Computed values

compound, case, theory, "R(Si-Ge) in the transition-state geometry, new bond [angstrom]", "R(Si-H) in the transition-state geometry, new bond [angstrom]", TS bond length of the Si–Si bond that is cleaved [angstrom], TS bond length of the Ge–H bond that is cleaved [angstrom], lower limit of the transition-state imaginary frequency [1/cm]
Ge(110) surface covered with adsorbed hydrogen, "reaction Si2Cl6(g) + H* → SiCl3* + SiHCl3(g) (exchange with a surface group; the two bonds swap partners) at a surface Ge atom, 1.36 nm² cell", r²SCAN+rVV10, 3.26, 1.48, 2.58, 2.65, 105